DFT results

Calculations on the (11-20) surface of HfTi2C2 [R-3m] (7.9 Å film) with SOGGA yield a density of states within about 0.2 eV of the Fermi level of 0.713 states/eV per atom.
Calculations on Cu1 Ir4(101) surface [I4/m, #87] (film 9.6 angstroms in thickness) with HSEsol yield a density of states within about 0.2 eV of the Fermi level of 0.566 states/eV per atom.